DFT results

crystal & case & functional & remark & result \\
\hline
Si dangling bond back-bonded to three Si atoms near the HfO2/Si(001) interface & 0.7 Å into the Si from interface 2, the lower (001) face of Si against HfO2, total charge 0, reaction: Si-H + HF → Si-F + H2 & r2SCAN & one path at one site in one model; not checked against measurements & energy of the initial state relative to the neutral passivated site alone and HF in the gas -0.59 eV; energy of the transition state relative to the neutral passivated site alone and HF in the gas 0.96 eV; energy of the final state relative to the neutral passivated site alone and HF in the gas -1.35 eV; reaction energy from separated reactants to separated products -1.38 eV \\
a Si dangling bond (backed by two Si and one O) near the interface of SiO2 on Si(001) (model 3) & 0.7 Å into the Si from interface 2, total charge 0, reaction: Si-H + HF → Si-F + H2 & r2SCAN & one path at one site in one model; an end point may not be fully relaxed; not checked against measurements & energy of the initial state relative to the neutral passivated site alone and HF in the gas 0.00 eV; energy of the transition state relative to the neutral passivated site alone and HF in the gas 1.22 eV; reaction energy from separated reactants to separated products -1.14 eV \\
a Ga dangling bond (backed by three N) near the interface of SiO2 on the polar faces of Al0.25Ga0.75N & 0.6 Å into the Al0.25Ga0.75N from interface 1, the metal face, (0001), of Al0.25Ga0.75N against SiO2, total charge 0, reaction: among the atoms of Ga-H + HF, a step that breaks Ga-H and O-H and forms Al-F, Ga-O, Ga-O and H-H & r2SCAN & one path at one site in one model; may include a change elsewhere in the stack; not checked against measurements & energy of the initial state relative to the neutral passivated site alone and HF in the gas -1.26 eV; energy of the final state relative to the neutral passivated site alone and HF in the gas -0.77 eV \\